DFT results

Compound & Space group & System & Functional & Remark & Result \\
\hline
CoCuGa$_3$ (11-20) & P3m1 & 8.2 Å thick film & PBEsol & - & work function Φ 4.79 eV \\
B2 PdCu (110) & - & 6.4 Å thick film & r2SCAN & doubtful: it includes the strain energy of another functional's geometry & specific surface energy 1.63 J m⁻² \\
CaInAl$_2$As & P3m1 & - & PBE & - & density of states within about 0.4 eV of the Fermi energy 0.367 states/eV per atom \\
B$_2$Te$_5$ (100) & I4/m & 8.0 Å thick film & PBEsol & doubtful: it includes the strain energy of another functional's geometry & specific surface energy 0.23 J m⁻² \\